DFT results

a polycrystalline MnP-type NiSi interconnect line with no liner, trench twice as deep as wide, 295 K, diffuse walls, grains as long as the conductor is wide; r²SCAN + a Boltzmann-Landauer line model (remark: not checked against measurements; some of the line model's inputs missed their lab checks; the grain boundaries' resistance may not be converged; the grain boundaries' resistance may depend on the cell); resistivity added by grain-boundary scattering (10 nm wide trench) 21.4 μΩ cm; resistivity added by grain-boundary scattering (20 nm wide trench) 10.7 μΩ cm